First-principles data

[hybrid DFT (HSE06)] GaAuSTe in #24, at the lattice parameters of AgGaSTe: calculated direct gap E_g,dir = 0.619 eV
[rev-vdW-DF2] AuTaTi in #129: mean atomic volume = 17.2 Å³/atom
[DFT (PBEsol)] AgLaSrSe₃ in #12: calculated E_g = 0.81 eV
[vdW-DF3-opt2] GaIn₂Sb₃ in #44: mean atomic volume = 33.4 Å³/atom
[DFT (PBEsol)] Zr₄CN₃ in #47: electrical resistivity at 300 K = 13.3 uOhm cm
[BLYP] Ag₃Na₃SbAs in #160: mean atomic volume = 26.9 Å³/atom
[TASK] W₃TaTi₂ in #156: electronic DOS in a window of about ±0.2 eV centered on the Fermi energy = 0.860 states/eV per atom
[DFT (r2SCAN)] VCr in Pm-3m: electronic DOS in a window of about ±0.4 eV centered on the Fermi energy = 1.044 states/eV per atom, highest phonon frequency at q = 0 for the cell used in the calculation = 324.8 cm^-1, ΔE_mix vs. Im-3m V and Im-3m Cr = -83.36 meV per atom
[hybrid DFT (HSE06)] Cd₄PdY in #216, at the lattice parameters of YPdAu₄: calculated E_g = 0.00 eV
[MACE-MPA-0 (machine-learned potential)] Ti₃Te in #63: formation energy per atom = -0.32 eV/atom
[SevenNet-l3i5 (machine-learned potential)] ZnCs₂Cl₅ in #123: mean atomic volume = 35.4 Å³/atom
[DFT (r2SCAN)] AgSbSn in #38: mean atomic volume = 24.4 Å³/atom
[HSE06+D3(BJ)] ordered PtS₀.₇₅Se₁.₂₅ in #156, ε_biax = +2% in the (0001) plane: mean atomic volume = 18.4 Å³/atom
[evGW@r²SCAN] Be₂PN₃ in #36: calculated E_g = 7.18 eV
[DFT (r2SCAN)] InSbF₆ in #12, +2.25% shear deformation between [100] and [010] (remark: without LO-TO splitting): maximum zone-center phonon frequency (no LO-TO splitting) = 549 cm^-1
[DFT (PBEsol)] ordered HgS₀.₅Se₀.₅ in #31 (remark: without LO-TO splitting): maximum zone-center phonon frequency (no LO-TO splitting) = 258 cm^-1
[HSEsol] ordered Ga₀.₅Al₁.₅NAs in #8: mean atomic volume = 15.4 Å³/atom
[hybrid DFT (HSE06)] ordered In₀.₂Ga₀.₈P₀.₆Sb₀.₄ in #160, ε_biax = -1.5% in the (0001) plane: calculated E_g = 0.21 eV
[N12] Sc2AlO in P63/mmc: mean atomic volume = 15.3 Å³/atom
[DFT (PBEsol)] zinc hexafluorotitanate in #225: formation energy per atom = -3.01 eV/atom
[DFT (r2SCAN)] Ti3V3C2N4 in P3m1: mean atomic volume = 9.2 Å³/atom
[DFT (r2SCAN)] Ag₂Rh₃Sb in #164: mean atomic volume = 15.8 Å³/atom
[DFT (PBEsol)] NiRh₃Ca₂ in #166, ε_[1-100] = -2%, uniaxial: electronic DOS in a window of about ±0.2 eV centered on the Fermi energy = 0.897 states/eV per atom, total energy per atom referenced to zero strain = 3.320 meV per atom, uniaxial normal stress (compression negative) = -3.250 GPa
[r²SCAN+SOC] VTa₂MoC₂ in #6: mean atomic volume = 12.7 Å³/atom